Computed values

Pt2In3 [P-3m1], -4.5% uniaxial strain along [0001], other dimensions held by WC -> calculated bandgap energy 0.00 eV
Ti2Pd4Ni2B [I4/mmm] by r2SCAN (remark: without LO-TO splitting) -> highest Γ-point phonon frequency 597 cm⁻¹
tungsten dinitride [R-3m] by r2SCAN -> bulk modulus K 340 GPa
Bi4SnTe4 [C2/m] by PBEsol -> mean atomic volume 34.0 Å³/atom